Calculated properties

With HSE06 on r2SCAN geometries, we obtain for a Ga atom (neighbours O at 1.84, 1.85, 1.90, 1.94 and 2.03 Å; nearest metal Zn at 2.98 Å; 2.53 Å from the defect) at interstitial H (charge +1; as a hydroxyl; nearest metals Zn at 2.4 Å, Ga at 2.5 Å, Ga at 2.5 Å, In at 2.7 Å and In at 2.8 Å) in amorphous In-Ga-Zn oxide (In:Ga:Zn = 1:4:1) (remark: such values missed their lab check; a learned potential made the glass) a quadrupole coupling C_Q of ⁷¹Ga of 17.3 MHz and a field-gradient asymmetry η of 0.21. Calculations on a Ga atom (bonded to 4 O; 3.21 Å from the defect) at an O vacancy with one H 3.0 Å away (charge -1; as H on metal; the missing O was bonded to 2 Ga and 2 Zn; the metals nearest to the vacant site are Ga at 1.1 Å, Ga at 1.7 Å, Zn at 2.5 Å, Ga at 3.2 Å and Zn at 3.4 Å) in a-GaZnO (Ga:Zn = 2:1) with HSE06 on r2SCAN geometries (remark: such values missed their lab check; a learned potential made the glass; metals trap two of the electrons; includes a lasting rearrangement of the glass) yield a quadrupole coupling C_Q of ⁷¹Ga of 15.0 MHz. Calculations on a Ga atom (bonded to 4 O; 3.88 Å from the defect) at interstitial H (charge -1; as H on metal; nearest metals Ga at 1.5 Å, Ga at 2.7 Å, Ga at 2.9 Å, In at 3.2 Å and Ga at 3.3 Å) in a-InGaO (In:Ga = 1:5) with HSE06 on r2SCAN geometries (remark: such values missed their lab check; a learned potential made the glass; usually not the lowest form at this charge; includes a lasting rearrangement of the glass) yield a quadrupole coupling C_Q of ⁷¹Ga of 18.3 MHz. Calculations on a Ga atom (bonded to 4 O at 1.80 to 1.90 Å) in a-GaZnO (Ga:Zn = 5:1) (pristine, quenched model 4) with r2SCAN with semicore states (remark: such values missed their lab check; a learned potential made the glass) yield a quadrupole coupling C_Q of ⁷¹Ga of -33.6 MHz. With r2SCAN with semicore states, we obtain for a Ga atom (bonded to 5 O at 1.88 to 2.25 Å) in amorphous Ga2O3 (defect-free, quenched sample 8) (remark: such values missed their lab check; a learned potential made the glass) a quadrupole coupling C_Q of ⁷¹Ga of 24.2 MHz.